DFT results

1. BiTaO4 (space group Pnna): DFT-HSE06 computed VBM–CBM gap 4.44 eV [observed: BiTaO4 (phase not stated): band gap = 2.7 eV]
2. TbInGe2O7 (space group C2): DFT-HSE06 (remark: 4f levels left out) computed VBM–CBM gap 4.71 eV
3. Ga4SnSb2Te (space group I-4): DFT-HSE06 computed VBM–CBM gap 0.58 eV
4. copper indium oxide (Cu3In3O8) (space group P2_1/c): DFT-r2SCAN computed VBM–CBM gap 0.71 eV
5. InGa12Al3N16 (space group I-43m): DFT-HSE06 computed VBM–CBM gap 3.17 eV
6. BeAl2SiN4 (space group I-42m), start: r²SCAN: GW (G0W0@r2SCAN) computed VBM–CBM gap 5.51 eV
7. Na6MgZr3Si2O8(PO4)4 (space group P1): DFT-HSE06 computed VBM–CBM gap 6.12 eV
8. Nb7Si8PO32 (space group Fmm2): DFT-HSE06 computed VBM–CBM gap 0.25 eV
9. IrSbS (space group Pca2_1): DFT-HSE06 computed VBM–CBM gap 1.82 eV
10. Y2SiTe (space group R-3m): DFT-r2SCAN computed VBM–CBM gap 0.00 eV
11. Ba17Ca9CrO27 (space group Cm): PBE0 computed VBM–CBM gap 3.28 eV
12. gadolinium manganese boride (GdMnB4) (space group Pbam): DFT-r2SCAN computed VBM–CBM gap 0.00 eV